Calculated properties

single Cl-for-O substitution in amorphous-phase InGaZnO4, charge +1, as a chloride ion, with Cl bonded to In at 2.52 Å, Zn at 2.55 Å, In at 2.76 Å by r2SCAN (remark: a learned potential made the glass) -> wavenumber of the highest harmonic normal mode of the defect in a frozen host 254 1/cm, AIM charge q(Cl) of that atom -0.68 e